First-principles data

r²SCAN with semicore states run on amorphous InGaZnO4 (cooled at 3 K/ps), O atom (bonded to 3 In and 1 Ga at 2.04 to 2.36 Å), defect-free, quenched sample 6 (remark: such values missed their lab check; a learned potential made the glass) finished: C_Q (e²qQ/h) of ¹⁷O = 1.31 MHz
r²SCAN run on amorphous In-Ga-Zn oxide (In:Ga:Zn = 2:1:3), O atom (bonded to 3 In and 1 Zn; 3.46 Å from the defect) at interstitial H (charge -1; as a hydroxyl; nearest metals Zn at 2.5 Å, Zn at 2.6 Å, In at 2.8 Å, Ga at 3.0 Å and In at 3.2 Å) (remark: such values missed their lab check; a learned potential made the glass; it may ionize in a larger cell; metals trap two of the electrons, and in HSE06 such forms are almost never as stable as charge +1; includes a lasting rearrangement of the glass) finished: C_Q (e²qQ/h) of ¹⁷O = 2.27 MHz, electric field gradient asymmetry parameter = 0.87
LAK on r²SCAN geometries run on amorphous gallium zinc oxide with an atomic Ga:Zn ratio of 5:1, O atom (bonded to 3 Ga; 3.04 Å from the defect) at an O vacancy holding one H (charge -1; as H on metal; the missing O was bonded to 3 Ga and 1 Zn; nearest metals Ga at 1.6 Å, Ga at 1.7 Å, Ga at 2.3 Å, Zn at 2.6 Å and Ga at 3.4 Å) (remark: such values missed their lab check; a learned potential made the glass; metals trap two of the electrons) finished: C_Q (e²qQ/h) of ¹⁷O = 5.82 MHz
LAK on r²SCAN geometries run on amorphous indium gallium oxide with an atomic In:Ga ratio of 2:1, O atom (bonded to 2 In and 1 Ga; 3.78 Å from the defect) at an O vacancy holding one H (charge -1; as H on metal; the missing O was bonded to 4 In; nearest metals In at 2.1 Å, In at 2.2 Å, In at 2.3 Å, In at 2.4 Å and Ga at 2.7 Å) (remark: such values missed their lab check; a learned potential made the glass; it may ionize in a larger cell; metals trap two of the electrons, and in HSE06 such forms are almost never as stable as charge +1) finished: C_Q (e²qQ/h) of ¹⁷O = 5.43 MHz